HfPI (P3m1) by vdW-DF2 => me* 1.50 m_0
CdZn2Se3 (P3m1), +1% uniaxial strain parallel to [11-20] by r2SCAN => me* 0.12 m_0